Computed values

Cu$_2$La$_2$O$_5$ [P$\bar{1}$, no. 2] was studied in r2SCAN+U, where its largest atomic moment equals 0.63 μB, its magnetisation equals 0.00 T and its lead of parallel spins over the best other order equals -91 meV per magnetic atom.
Within isotropic Eliashberg theory in r2SCAN, Zr$_2$YN$_3$ [P4/mmm, no. 123] (spin-orbit: if heavy) is found to have a superconducting temperature by isotropic Eliashberg theory of 11.1 K.
Within r2SCAN with independent particles and HSE06's gap, where absorption reaches 1 per μm, NbLa$_2$BaN$_4$F [I4/mcm, no. 140] (remark: 0.75 eV above the gap) is found to have a photon energy at which absorption reaches 1 per μm of 2.69 eV.
Within r2SCAN, HfZrAl5Si [Pmm2] is found to have a density of 5.37 g/cm³, an energy above competing phases of 16 meV/atom, a cohesive energy of 4.80 eV/atom and a states at Fermi level of 0.19 per eV per atom.
Within r2SCAN, Rh$_2$Mg$_2$B [Immm, no. 71] is found to have an energy of formation of -0.6 eV per atom.
Within an optimally tuned hybrid (PBE-based), In3AlF6 [R-3] is found to have a tuned share of exact exchange at short range of 52.7 % and a spread of the Wannier function that it's tuned on of 2.45 Å².
Within r2SCAN+rVV10, Mo$_2$V$_2$LiNaO$_{12}$ [Cm, no. 8] is found to have an energy of formation of -2.3 eV per atom.
Within r2SCAN+rVV10, Al$_2$CuNaTe$_4$ [P2$_1$/m, no. 11] is found to have a density of 4.51 g/cm³ and a cohesive energy of 3.38 eV/atom.
NbInO$_3$ [R$\bar{3}$, no. 148] was studied in r2SCANh, where its energy of formation equals -2.3 eV per atom.
Within G0W0 from r2SCAN, with spin-orbit coupling where it matters, at 300 K, SiC [Pbca, no. 61] (start: r²SCAN, carriers: holes) is found to have a density-of-states mass of the holes by G0W0 of 1.00 mₑ.
AlAsO$_4$(10$\bar{1}$2) [P3$_2$21, no. 154] was studied in r2SCAN, where its surface energy equals 0.9 J/m².
Within G0W0 from r2SCAN, with spin-orbit coupling where it matters, averaged at 300 K, over all directions, NbBa$_2$TlO$_6$ [Fm$\bar{3}$m, no. 225] is found to have a mean electron mass by G0W0 of 0.32 mₑ.
Pt$_4$Tm$_3$ [R$\bar{3}$, no. 148] was studied in r2SCAN, where its density equals 15.63 g/cm³, its energy above competing phases equals -8 meV/atom and its states at Fermi level equals 0.32 per eV per atom.
SrCa2LaIr [P4/mmm] was studied in r2SCAN, where its density equals 4.48 g/cm³, its energy above competing phases equals 29 meV/atom, its cohesive energy equals 3.73 eV/atom and its states at Fermi level equals 0.71 per eV per atom.
Zn$_3$Ag(001) [Pmm2, no. 25] was studied in r2SCAN, where its surface energy equals 0.9 J/m².
Within r2SCAN, on the structure from HSE06, Zn3TiGe2N6 [Pna21] is found to have an electronic permittivity in r2SCAN of 6.05.
ZnCuSe$_2$ [P3m1, no. 156] was studied in r2SCAN, where its contrast of the reflectance between polarisations at 633 nm equals 9 points, its mean ε2 of the transitions between bands from 800 to 2500 nm equals 10.9, its mean absorption of a small sphere in water from 700 to 1350 nm equals 32.3 μm² per μm³ and its mean absorption of a small sphere in water from 400 to 700 nm equals 7.6 μm² per μm³.
Within r2SCAN, MgPb$_4$SeS$_4$ [I4/m, no. 87] is found to have an electronic permittivity of 11.40.
Al$_2$GeS(110) [I$\bar{4}$2d, no. 122] was studied in r2SCAN, where its surface energy equals 0.8 J/m².
MoSmBa$_2$O$_6$ [C2/m, no. 12] was studied in r2SCAN+U (remark: 4f moments left out), where its largest atomic moment equals 0.52 μB, its magnetisation equals 0.00 T and its lead of parallel spins over the best other order equals -14 meV per magnetic atom.
Within r2SCAN+U, ScNi$_2$YO$_7$ [Imma, no. 74] is found to have a density of 5.40 g/cm³ and an energy above competing phases of 57 meV/atom.
Sn$_2$Ca$_6$NF [Fm$\bar{3}$m, no. 225] was studied in HSE06, where its calculated band gap equals 0.6 eV.
Al$_2$CaSiS$_6$ [Cmce, no. 64] was studied in r2SCAN, where its volume equals 23 Å³ per atom.
Within r2SCAN, AlS [Pnnm, no. 58] is found to have a density of 2.11 g/cm³ and a cohesive energy of 4.25 eV/atom.
MgGe3Te4 [R3m] (temperature: 300) was studied in derived from AMSET without the carriers' screening of phonons (r2SCAN's bands fitted to HSE06's, with spin-orbit coupling), and from the phonons' Boltzmann equation (r2SCAN+rVV10), where its peak figure of merit with holes at 600 K for the lattice scaled from 300 K equals 0.86.
Within HSE06, AlZn$_2$AgSe$_4$ [I$\bar{4}$2m, no. 121] is found to have a calculated least direct gap of 2.21 eV.
Within r2SCAN+rVV10, NbNaSiO$_5$ [P2$_1$/c, no. 14] is found to have a density of 3.86 g/cm³, an energy above competing phases of -13 meV/atom and a cohesive energy of 6.27 eV/atom.
Within r2SCAN, Pd$_2$SeI$_2$ [I4$_1$/amd, no. 141] is found to have an energy of formation of -0.3 eV per atom.
Measurements on AgNO3 (Pbca) find a formation enthalpy of -124.39 kJ/mol, or -0.25784 eV/atom (298.15 K). Within HSE06+D3, AgNO$_3$ [R3c, no. 161] is found to have an energy of formation of -0.2 eV per atom.
LuNaF$_4$ [P3, no. 143] was studied in HSE06, where its calculated least direct gap equals 9.80 eV.
VB(110) [I4$_1$/amd, no. 141] was studied in r2SCAN, where its surface energy equals 3.6 J/m².
Within r2SCAN, Be7SiN6 [P-4m2] is found to have a density of 2.86 g/cm³, an energy above competing phases of 79 meV/atom and a cohesive energy of 5.48 eV/atom.